HSE06 gives a substitutional F impurity at the S site (F_S) in galena (PbS) (space group Fm-3m) (remark: a further charge may be stable; this method missed its lab check) a q_max (stable charge states) of 1 e and a minimum stable charge state of 0.00 e.